DFT results

WMoIrRh in Pmmm by DFT-PBEsol => formation energy from the elements -0.26 eV per atom